{"compound": "lead tin telluride (PbSnTe2)", "space_group": "Amm2, orthorhombic", "system": "isolated sheet, 2-layer-thick film", "method": "r2SCAN+rVV10", "cleavage energy [J/m2]": 0.47}
{"compound": "hafnium titanium tin sulfide (Hf2Ti2SnS10)", "space_group": "C2/m, monoclinic", "system": "isolated sheet, number of layers: 1", "method": "r2SCAN+D3(BJ)", "cleavage energy [J/m2]": 0.35}
{"compound": "tungsten rhenium sulfide (WReS4)", "space_group": "Cm, monoclinic", "system": "isolated sheet, 2-layer-thick film", "method": "rev-vdW-DF2", "cleavage energy [J/m2]": 0.41}
{"compound": "ordered Hf0.5Zr0.5VSe4", "space_group": "C2/m, monoclinic", "system": "isolated sheet, 2-layer-thick film", "method": "rVV10", "cleavage energy [J/m2]": 0.45}
{"compound": "Ni2Se3S", "space_group": "C2/m", "system": "sheet, 2 layers", "method": "r2SCAN+D3(BJ)", "cleavage energy [J/m2]": 0.61}
{"compound": "TiNbSe", "space_group": "P4/nmm", "system": "sheet, 2 layers", "method": "DFT (LDA)", "cleavage energy [J/m2]": 0.37}
{"compound": "titanium telluride (TiTe2)", "space_group": "P63mc, hexagonal", "system": "isolated sheet, 2-layer-thick film", "method": "r2SCAN+D3(BJ)", "cleavage energy [J/m2]": 0.42}
{"compound": "ordered ZrS1.5Se0.5", "space_group": "Pmn21, orthorhombic", "system": "isolated sheet, 4-layer-thick film", "method": "rVV10", "cleavage energy [J/m2]": 0.37}
{"compound": "zirconium vanadium telluride (ZrV2Te6)", "space_group": "C2/m, monoclinic", "system": "isolated sheet, number of layers: 1", "method": "rVV10", "cleavage energy [J/m2]": 0.44}
{"compound": "CrGe2F6", "space_group": "P-1, triclinic", "system": "isolated sheet, number of layers: 1", "method": "rVV10", "cleavage energy [J/m2]": 0.26}
{"compound": "technetium chloride (TcCl3)", "space_group": "C2/m, monoclinic", "system": "isolated sheet, number of layers: 1", "method": "r2SCAN+D3(BJ)", "cleavage energy [J/m2]": 0.24}
{"compound": "cadmium iodide (CdI2)", "space_group": "P-3m1, trigonal", "system": "isolated sheet, 3-layer-thick film", "method": "rVV10", "cleavage energy [J/m2]": 0.29}
{"compound": "thallium fluoride (TlF)", "space_group": "Pbcm, orthorhombic", "system": "isolated sheet, 2-layer-thick film", "method": "r2SCAN+rVV10", "cleavage energy [J/m2]": 0.34}
{"compound": "titanium molybdenum selenide (TiMoSe4)", "space_group": "Cm, monoclinic", "system": "isolated sheet, 4-layer-thick film", "method": "DFT (LDA)", "cleavage energy [J/m2]": 0.32}
{"compound": "BiSbSeTe2", "space_group": "R-3m, rhombohedral", "system": "isolated sheet, 2-layer-thick film", "method": "r2SCAN+D4", "cleavage energy [J/m2]": 0.25}
{"compound": "CuAsF5", "space_group": "C2/c", "system": "sheet, 1 layer", "method": "r2SCAN+D3(BJ)", "remark": "not the ground state", "cleavage energy [J/m2]": 0.29}
{"compound": "MnS5F", "space_group": "P1, triclinic", "system": "isolated sheet, 2-layer-thick film", "method": "rVV10", "cleavage energy [J/m2]": 0.39}
{"compound": "HfZrNbS6", "space_group": "P312", "system": "sheet, 1 layer", "method": "rVV10", "cleavage energy [J/m2]": 0.42}
{"compound": "TaMoS3Se", "space_group": "Cm, monoclinic", "system": "isolated sheet, 3-layer-thick film", "method": "rVV10", "cleavage energy [J/m2]": 0.51}
{"compound": "FePd2O6", "space_group": "P-31m", "system": "sheet, 3 layers", "method": "rVV10", "remark": "doubtful", "cleavage energy [J/m2]": 0.51}
{"compound": "SbSeCl", "space_group": "P63mc, hexagonal", "system": "isolated sheet, 3-layer-thick film", "method": "PET-MAD-S 1.6+D3(BJ) (machine-learned potential)", "cleavage energy [J/m2]": 0.33}
{"compound": "zirconium tin telluride (ZrSnTe4)", "space_group": "P2/m, monoclinic", "system": "isolated sheet, 2-layer-thick film", "method": "rVV10", "cleavage energy [J/m2]": 0.43}
{"compound": "MoTlOI4", "space_group": "C2", "system": "sheet, 3 layers", "method": "r2SCAN+rVV10", "remark": "not the ground state", "cleavage energy [J/m2]": 0.28}
{"compound": "gray As", "space_group": "R-3m, rhombohedral", "system": "isolated sheet, 2-layer-thick film", "method": "DFT (LDA)", "remark": "doubtful", "cleavage energy [J/m2]": 0.63}
{"compound": "C3NH5Br", "space_group": "P-1, triclinic", "system": "isolated sheet, 2-layer-thick film", "method": "DFT (LDA)", "cleavage energy [J/m2]": 0.29}
{"compound": "NbS2Br2", "space_group": "C2/m, monoclinic", "system": "isolated sheet, 2-layer-thick film", "method": "rVV10", "cleavage energy [J/m2]": 0.31}
{"compound": "TaSnSSe3", "space_group": "Pm, monoclinic", "system": "isolated sheet, 4-layer-thick film", "method": "r2SCAN+D3(BJ)", "cleavage energy [J/m2]": 0.37}
{"compound": "YGaI", "space_group": "P-3m1", "system": "sheet, 2 layers", "method": "r2SCAN+D3(BJ)", "cleavage energy [J/m2]": 0.25}
{"compound": "CuTeSeCl", "space_group": "P21/c", "system": "sheet, 1 layer", "method": "rVV10", "cleavage energy [J/m2]": 0.40}
{"compound": "Sb2SSe2", "space_group": "R3m, rhombohedral", "system": "isolated sheet, 2-layer-thick film", "method": "r2SCAN+D3(BJ)", "cleavage energy [J/m2]": 0.35}
{"compound": "Ag2WSe4", "space_group": "I-42m", "system": "sheet, 2 layers", "method": "r2SCAN+rVV10", "cleavage energy [J/m2]": 0.33}
{"compound": "ordered AgBr0.5Cl1.5", "space_group": "Pm, monoclinic", "system": "isolated sheet, 2-layer-thick film", "method": "rVV10", "cleavage energy [J/m2]": 0.33}